Within HSE06 hybrid DFT, Hf3S in #167 is found to have a formation energy of -0.69 eV/atom.
Within rSCAN, O4PtSn in #65 (remark: doubtful: the gap is so narrow that the bands may be crossed or inverted) is found to have a computed smallest direct gap of 0.132 eV.
Within DSH, CsRbLi2Zn2O4 in C222 (-1% uniaxial strain along [001]) is found to have a computed band gap of 5.78 eV.
Within r2SCAN meta-GGA, AsNaSr in #216 is found to have a static dielectric constant of 9.3.
Within AM05, AlMo2N4W in #156 (remark: doubtful: it includes the strain energy of another functional's geometry) is found to have a formation energy of -0.41 eV/atom.
SbTeZn2 in #38 was studied in rev-vdW-DF2, where its volume equals 24.1 Å³/atom.
Sb3GaN2As2 in Cmm2 was studied in DFT (PBEsol), where its density equals 6.003 g/cm³, its mean distance to the nearest neighbour equals 2.233 Å, its lattice constant a equals 7.994 Å, its lattice constant b equals 8.383 Å, its lattice constant c equals 5.060 Å and its mean distance from the Sb site to its first shell of neighbours equals 2.414 Å.
Within r2SCAN meta-GGA, Co4CuZr5 in #123 is found to have a lowest optical phonon at the zone centre (negative if imaginary) of 36.98 cm⁻¹.
Within DFT (PBEsol), AsCuGa2Se2 in #119 is found to have a volume of 21.9 Å³/atom.
AgLaO3 in #40 (on the lattice of LaCuO3) was studied in revPBE0, where its computed smallest direct gap equals 3.692 eV.
SSeZr in #12 was studied in optPBE-vdW (remark: without LO-TO splitting), where its highest zone-center phonon equals 302 cm-1.
Within DFT (PBEsol), beta-AlCo (+2.4% shear strain between [110] and [001]) is found to have a lowest optical phonon at the zone centre (negative if imaginary) of 322.9 cm⁻¹.
Within r²SCAN-L, half-Heusler MgPtSb is found to have a volume of 21.0 Å³/atom.
Within HSE06 hybrid DFT, Al3As2GaP2 in #38 (at 2 GPa) is found to have a computed band gap of 1.89 eV.
Within PET-MAD-S 1.6 (machine-learned potential), Sr2ZnO2I2 in C2/m is found to have a lowest optical phonon at the zone centre (negative if imaginary) of 54.63 cm⁻¹, a mean lattice thermal conductivity at 300 K of 1.761 W/(m K) and a mean lattice thermal conductivity at 300 K with a single isotope of each element of 1.766 W/(m K).
Within DFT (PBEsol), CoGe2Zr in #129 is found to have a lowest optical phonon at the zone centre (negative if imaginary) of 100.0 cm⁻¹, a resistivity from phonons at 300 K (in the basal plane) of 18.96 μΩ cm, a resistivity from phonons at 300 K (along c) of 28.13 μΩ cm, an electron-phonon coupling constant λ of 0.344 and an electrons' mean free path at 300 K of 6.569 nm.